Calculated properties

At the r2SCAN level, CrN2 (Fd-3m) shows an atomic volume of 20 Å3/atom.